We ran binary-encounter-Bethe (BEB) theory on Hartree-Fock orbitals with an ωB97M-V threshold on gaseous GeMeI (name: iodo(methyl)germanium) (remark: not checked against measurements) and found that its ionization rate constant K_iz for Maxwellian electrons at T_e = 2 eV is 7.7e-16 m³/s, its ionization rate constant K_iz for Maxwellian electrons at T_e = 3 eV is 5e-15 m³/s, its ionization rate constant K_iz for Maxwellian electrons at T_e = 5 eV is 2.6e-14 m³/s and its ionization rate constant K_iz for Maxwellian electrons at T_e = 10 eV is 1.1e-13 m³/s.

We ran DD-PBE0 + transition-state theory with r²SCAN prefactors on V_O in a-In-Ga-Zn-O (In:Ga:Zn = 1:2:1) (171-atom sample no. 6) (remark: a learned potential made the glass; not checked against measurements) and found that its log10 diffusion coefficient (cm²/s) of the defect with charge +2 at T = 100 °C is -20.0, its log10 diffusion coefficient (cm²/s) of the defect with charge +2 at T = 200 °C is -16.0, its log10 diffusion coefficient (cm²/s) of the defect with charge +2 at T = 300 °C is -13.3 and its log10 diffusion coefficient (cm²/s) of the defect with charge +2 at T = 400 °C is -11.5.

We ran ωB97M-V//PBE0-D3(BJ) on the gas-phase reaction Ti(SiH3)(OMe)3 → Ti(OMe)3 + SiH3 (remark: not checked against measurements) and found that its bond dissociation energy at 298 K (as an enthalpy) is 193.9 kJ/mol, its Δ_rG (298 K, 1 bar) is 137 kJ/mol, its Δ_rG (500 K, 1 bar) is 96 kJ/mol and its Δ_rG (700 K, 1 bar) is 56 kJ/mol.

When a 5-atom Ta cluster on Ir(111) (lowest form found, unreacted with the surface) is calculated with r²SCAN+rVV10 (remark: this method missed its lab check), the per-atom dissociation energy of the supported cluster into isolated adatoms is -0.30 eV, the E_form per atom (vs. bulk metal) is 0.27 eV, the E_b/n relative to isolated gas-phase atoms (positive = bound) is 8.03 eV and the energy to split into supported clusters of 3 and 2 atoms is 0.07 eV.

We ran r²SCAN on an O atom (bonded to 2 In, 1 Ga and 1 Zn; 2.68 Å from the defect) at an O vacancy holding one H (charge -1; as H on metal; the missing O was bonded to 4 In; nearest metals In at 1.7 Å, In at 2.2 Å, In at 2.3 Å, In at 2.6 Å and In at 3.7 Å) in In-Ga-Zn oxide (amorphous, 5:1:6 metal atomic ratio) (remark: not checked against measurements; a learned potential made the glass; it may ionize in a larger cell; metals trap two of the electrons, and in HSE06 such forms are almost never as stable as charge +1; without the cell's charged background, about 0.2 eV higher per unit of positive charge; with the core hole its sign may differ) and found that its O 1s BE shift (initial state only) vs. mean O BE of the defect-free film is 0.04 eV and its O 1s binding energy shift without final-state effects, relative to the same atom in the absence of the defect is -0.16 eV.

We ran r²SCAN+rVV10 on a single Mo adatom on two layers of pseudomorphic Pd on Mo(110) (remark: a lower site may have been missed; the added element's arrangement is assumed) and found that its d_TS(ad–Pd), shortest, lowest-barrier hop is 2.31 Å, its z_TS − z_top(clean) for the lowest-barrier hop is 0.71 Å, its net atomic charge from Bader analysis at the saddle of the easiest hop is 0.94 e and its absolute Hirshfeld spin moment of the adatom at the saddle point of the easiest hop is 1.42 Bohr magnetons.

We ran r²SCAN on the F(N)–B(Ga) complex in gallium(III) nitride (GaN) (charge 0, C3v symmetry, local vibrational mode: the highest of 5) and found that its change in harmonic wavenumber when the defect's boron-11 atom is replaced by boron-10 is 35.8 cm-1.

We ran r²SCAN+rVV10//rev-vdW-DF2 on the reaction 17 NiSi(s) + Ni(CH2CHCH2)Cp(g) → 9 Ni2Si(s) + 8 SiC(s) + 5 H2(g) (remark: this method missed its lab check, putting depositions too far uphill) and found that its electronic energy change of the reaction, ΔE is -4.73 eV, its thermodynamic driving force as ΔG of reaction at 200 °C, each gas at 1 bar is -7.48 eV, its thermodynamic driving force as ΔG of reaction at 300 °C, each gas at 1 bar is -7.86 eV and its thermodynamic driving force as ΔG of reaction at 400 °C, each gas at 1 bar is -8.22 eV.

We ran r²SCAN+rVV10 on the reaction Si* + F* + CH3SH(g) → Si(SCH3)* + HF(g) at a top Si atom (originally bonded to 3 O and 1 F) on (101) surface of α-cristobalite SiO₂ with 4.9 F/nm² (1.63 nm² cell) (remark: not checked against measurements) and found that its reaction energy of the ligand uptake step is 0.84 eV.

When the reaction Rh(cod)* → Rh* + cod* on Rh(111) (cod: 1,5-cyclooctadiene) is calculated with optB88-vdW//rev-vdW-DF2 (remark: the same calculation in rev-vdW-DF2 missed its lab check; a much lower path may exist; DFT didn't follow the whole path), the activation energy from the adsorbed reactant is 1.50 eV.

We ran PBE0-D3(BJ) on the gas-phase reaction ZrF4(SMe2) → ZrF4 + Me2S (remark: not checked against measurements) and found that its bond dissociation energy at 298 K (as an enthalpy) is 67.9 kJ/mol and its reaction entropy at 298 K and 1 bar is 141 J/(mol K).

We ran rev-vdW-DF2 on 2L SnSe₂ (antiparallel, AbC CbA) (at +2% biaxial strain, sites lettered from the bottom, anions in capitals) (remark: not checked against measurements; sensitive to the choice of valence shells) and found that its total energy relative to the AbC AcB stacking is 125.40 meV per unit cell and its vertical distance between the nearest atomic planes of adjacent layers is 3.824 Å.

When gaseous Ta(iPr)Cl4 is calculated with PBE0-D3(BJ), the molecular dipole moment is 2.21 D, the E(HOMO) is -8.13 eV, the theoretical energy difference between the LUMO and the HOMO is 4.99 eV, the E_ZPE is 257.5 kJ/mol, the S°(298 K) is 479 J/(mol K) and the harmonic ν̃ of the most intense IR band is 361 cm-1.

We ran HSE06 on Sn-doped polar orthorhombic (Pca2_1) ZrO₂ with Sn on 6.25% of the cation sites and uncompensated vacancies on 3.12% of the O sites (stress-free, one quasi-random Zr30Sn2O62 cell) (remark: not checked against measurements) and found that its theoretical energy band gap (counting any defect levels) is 3.4 eV.

We ran RPBE//rev-vdW-DF2 on Al(CH2CHCH2)(N(CH3)2) adsorbed on Al/Ir-terminated IrAl(110) (remark: the same calculation in rev-vdW-DF2 missed its lab check) and found that its ΔE_form (ref. Al(s), CH₄(g), NH₃(g), H₂(g)) is 4.15 eV.

We ran HSE06-D3(BJ)//r²SCAN+rVV10 on the reaction In(CH3)3(g) + H* → In(CH3)2* + CH4(g) (exchange with a surface group; the molecule's C atom bonds to the surface group's H atom, and the rest of the molecule stays on the surface) at a surface N adatom on AlN(0001)-(2×2):H with N adatoms (1.00 nm² cell) (remark: not checked against measurements; a higher saddle may lie on the way) and found that its forward reaction barrier from the adsorbed state is 1.51 eV, its TS energy vs. separated reactants is 0.27 eV and its E_a,rev (from adsorbed products) is 1.49 eV.